Calculated properties

formula & system & theory & remark & log10 of the net rate per site in s⁻¹ at 150 °C, ignoring competing reactions & log10 of the net rate per site in s⁻¹ at 250 °C, ignoring competing reactions & log10 of the net rate per site in s⁻¹ at 350 °C, ignoring competing reactions \\
\hline
amorphous HfO$_2$ film surface with an areal OH density of 6.7/nm² & reaction Hf(NEtMe)4 → HfC12H32N4(H)* (in which the surface's O-H bond parts, with what it took from the surface in brackets; Hf(NEtMe)4 = tetrakis(ethylmethylamido)hafnium) at a full inhibitor layer of bis(dimethylamino)dimethylsilane (bound by SiMe2(NMe2)2 + H* → SiC4H12N* + C2H7N; 1.7 per nm²), less one molecule per cell,, lateral cell area 1.19 nm², under 10 Pa of gas & transition-state theory on ωB97M-V//r2SCAN+rVV10 & not checked against measurements; a product has no bond to the surface, and might desorb; crowded by its periodic images; one patch of a glass that a learned potential made; the product can fall back, so it assumes a further step that takes 1 s; with estimated vibrations & -2.3 & -3.9 & -6.2 \\